Computed values

At the r²SCAN level, TiMnC [P-62m] shows a number of 3d electrons per titanium atom in filled states of 2.9, a band center ε_3d − EF of occupied Ti states of -2.65 eV, a number of 3d electrons per manganese atom in filled states of 5.9, a band center ε_3d − EF of occupied Mn states of -1.85 eV, a number of 2p electrons per carbon atom in filled states of 3.4 and a band center ε_2p − EF of occupied C states of -4.28 eV.